Calculated properties

| formula | space group | system | functional | remark | principal ²⁷Al hyperfine value (smallest in size) [MHz] | principal ²⁷Al hyperfine value (middle in size) [MHz] | principal ²⁷Al hyperfine value (largest in size) [MHz] |
|---|---|---|---|---|---|---|---|
| wurtzite AlN | - | Al-site Ir, charge -1, spin 3/2, about C3v symmetry, nucleus: Al with 4 N at 1.88 to 1.90 Å, 5.3 Å from the atom with the most spin, mean of 6 alike | HSE06 | the isotropic part lacks core polarization | 0.90 | 0.94 | 1.41 |
| alpha-Al2O3 | R-3c | C on O's site next to interstitial Cu, charge +1, spin 1, about C1 symmetry, nucleus: Al with 5 O at 1.83 to 2.03 Å and 1 C at 2.11 Å, 2.11 Å from the atom with the most spin | HSE06 | the isotropic part lacks core polarization | 36.9 | 37.3 | 54.0 |